{"compound": "monoclinic NaC2S2", "space_group": "C2/m", "method": "r²SCAN", "min. optical phonon freq. at Γ (imag. as negative) [1/cm]": 77.59, "relative permittivity ε_r (electronic contribution, averaged over directions)": 4.497, "mean long-wavelength refractive index": 2.121}
{"compound": "rhombohedral Zr3N4", "space_group": "R-3m", "system": "-0.8% (0001) biaxial strain", "experimental value": "unstrained Zr3N4 (cubic Th3P4 type, I-43d): band gap = 1.6 eV (direct; spectroscopy combined with theory, soft X-ray spectroscopy)", "method": "HSE", "theoretical minimum direct band gap [eV]": 2.122}
{"compound": "rhombohedral ZnMg3S4", "space_group": "R3m", "method": "WC", "theoretical bandgap [eV]": 2.6}
{"compound": "CaThI6", "space_group": "C2/m", "method": "r²SCAN+D4", "atomic volume [Å3/atom]": 45}
{"compound": "cubic GaZnTi6", "space_group": "Pm-3", "method": "r²SCAN", "lattice constant a [angstrom]": 5.043, "theoretical density [g/cm³]": 5.467, "mean nearest-neighbour distance [angstrom]": 2.587}
{"compound": "hexagonal AgBaP", "space_group": "P63/mmc", "method": "WC", "remark": "doubtful: the result may owe much to the strain of another method's geometry", "theoretical minimum direct band gap [eV]": 0.282}
{"compound": "orthorhombic tridymite (SiO2)", "space_group": "C2221", "system": "-1% (100) biaxial strain", "method": "PET-OMAD-S+D3(BJ) (machine-learned potential)", "E(ε) − E(0) [meV per atom]": 0.793, "average of the two in-plane principal stresses (tension taken as positive) [GPa]": -0.892}
{"compound": "Mg2ZrIn", "space_group": "P4/mmm", "method": "r²SCAN", "atomic volume [Å3/atom]": 22}